| crystal | theory | d_min(C–Al), adsorbate C to surface Al [Å] | d_min(N–Al), adsorbate N to surface Al [Å] | max. C-C bond length (adsorbate) [Å] | longest C-N bond length in the adsorbate [Å] |
|---|---|---|---|---|---|
| CH3CH(CH3)NCCH3 adsorbed on the (10-11) facet of Ni2Al3 with Al as the terminating layer | rev-vdW-DF2 | 2.01 | 1.96 | 1.53 | 1.52 |